{"formula": "a-SiO2 (4.1 OH/nm²)", "case": "reaction [C2F3O2]* + Mo(CO)6 → [C2F3O2]Mo(CO)5* + CO at a full inhibitor layer of CF3COOH (bound by CF3COOH + OH* → C2O2F3* + H2O; 3.4 per nm²), A = 1.45 nm², P = 10 Pa", "xc": "transition-state theory on optB88-vdW//r2SCAN+rVV10", "remark": "not checked against measurements; one patch of a glass that a learned potential made; the slab has a lower form; with estimated vibrations", "Arrhenius activation energy of the gaseous product's desorption step, 250 °C [eV]": 0.10, "log10 of the desorption rate constant of the gaseous product in s⁻¹ at 250 °C": 12.6}
{"formula": "a-Al2O3 (7.2 OH/nm²)", "case": "reaction C4H11O3Si* + H* → C4H10 + H2O3Si* at a full inhibitor layer of butyltrihydroxysilane (bound by Si(nBu)(OH)3 + OH* → SiC4H11O3* + H2O; 3.6 per nm²), in-plane cell area 1.11 nm²", "xc": "transition-state theory on ωB97M-V//r2SCAN+rVV10", "remark": "r2SCAN+rVV10 missed its lab check on layers' densities and losses; one patch of a glass that a learned potential made; the slab has a lower form", "Arrhenius activation energy of the gaseous product's desorption step, 250 °C [eV]": 0.33, "log10 of the desorption rate constant of the gaseous product in s⁻¹ at 250 °C": 12.2}
{"formula": "a-Ta2O5 (4.7 OH/nm²)", "case": "reaction O-H* + Ru(EtCp)2 → O-Ru(EtCp)* + EtCpH (Ru(EtCp)2 = bis(ethylcyclopentadienyl)ruthenium) at a full inhibitor layer of aniline (bound by aniline + OH* → C6H6N* + H2O; 3.9 per nm²), less one molecule per cell,, A = 1.27 nm², P = 10 Pa", "xc": "transition-state theory on optB88-vdW//r2SCAN+rVV10", "remark": "not checked against measurements; one patch of a glass that a learned potential made; the slab has a lower form; with estimated vibrations", "Arrhenius activation energy of the gaseous product's desorption step, 250 °C [eV]": 1.83, "log10 of the desorption rate constant of the gaseous product in s⁻¹ at 250 °C": 2.1}
{"formula": "amorphous HfO2 with 6.7 OH per nm²", "case": "reaction OH* + nPrCOOH → C4H7O2* + H2O (nPrCOOH = butanoic acid), 1.19 nm² cell, gas at 10 Pa", "xc": "transition-state theory on r2SCAN+rVV10", "remark": "not checked against measurements; an upper limit; one patch of a glass that a learned potential made; other bonds change too; with estimated vibrations", "Arrhenius activation energy of the gaseous product's desorption step, 250 °C [eV]": 1.14, "log10 of the product desorption prefactor in s⁻¹ (250 °C)": 16.3, "log10 of the desorption rate constant of the gaseous product in s⁻¹ at 250 °C": 5.3}
{"formula": "amorphous Si3N4, surface groups: 4.3 NH2/nm² + 4.3 NH/nm²", "case": "reaction N-H* + SiMe2(C2H4CF3)(NMe2) → N-SiMe2(C2H4CF3)* + HNMe2 (SiMe2(C2H4CF3)(NMe2) = (dimethylamino)dimethyl(3,3,3-trifluoropropyl)silane), A = 1.16 nm², P = 10 Pa", "xc": "transition-state theory on HSE06-D3(BJ)//r2SCAN+rVV10", "remark": "not checked against measurements; its edge-sharing tetrahedra may be unusually reactive; one patch of a glass that a learned potential made; the slab has a lower form", "Arrhenius activation energy of the gaseous product's desorption step, 250 °C [eV]": 0.37, "log10 of the desorption rate constant of the gaseous product in s⁻¹ at 250 °C": 12.5}